Calculated properties

We ran HSE06+D3 on CdAlSbTe in Pmm2 and found that its atomic volume is 30.6 Å^3/atom.

When the (110) facet of Cd2Sn2Sb3P in C2 is calculated with r2SCAN+rVV10, the surface energy γ is 0.61 J m-2.

When BaAu5 in P6/mmm is calculated with r2SCAN+rVV10, the incompressibility is 101 GPa.

When La16FeO16Se3S8 in Cm is calculated with r2SCANh (remark: the magnetic order is undecided), the largest atomic magnetic moment is 2.68 μ_B and the magnetization is 0.05 T.

When LaCCl in C2/m is calculated with r2SCAN+rVV10, the total magnetic moment per atom is 0.00 μB/atom.

When CoAl31O48 in R3 is calculated with r2SCAN, the shear modulus is 165 GPa and the E is 407 GPa.

We ran r2SCAN on Ga3AlP4 in P-43m and found that its incompressibility is 88 GPa.

We ran r2SCAN on TiO2-II and found that its total magnetic moment per atom is 0.00 μB/atom.

When clinopyroxene MgGeO3 is calculated with a fit to the RPA's screening (on r2SCAN's bands), the inverse screening length is 1.42 Å⁻¹.

When LiGeTe2 in P-1 is calculated with HSE06, the calculated E_g is 1.07 eV.

When CaAl2O4-II is calculated with the study of doping limits (r2SCAN+rVV10, against HSE06's band edges), the p-type doping limit above the VBM is 1.55 eV and the n-type Fermi-level pinning position below the conduction band edge is 0.15 eV.

When LiIrGe4 in I4/mcm is calculated with r2SCAN+rVV10, the equilibrium crystal shape (ECS) elongation is 1, the degree of flatness of the equilibrium particle shape is 1.05, the largest {hkl} Wulff area fraction is 24 %, the ⟨γ⟩_Wulff is 1.10 J m-2, the nanoparticle formation energy (size 5 nm) is -0.120 eV/atom and the equilibrium crystal shape (ECS) sphericity Ψ is 0.95.